Computed values

2D HfOCl<sub>2</sub> (monolayer, NbOI<sub>2</sub> prototype), relaxed from a polar start / r2SCAN (remark: not checked against measurements; it has no polar well) / unit-cell length along the metal–oxygen chain direction: 3.931 Å / cell length along the halogen-bridged axis: 7.430 Å / distance between the top and bottom atomic planes: 3.48 Å / metal dimerization d<sub>long</sub> − d<sub>short</sub> across the halogen bridges: 0.000 Å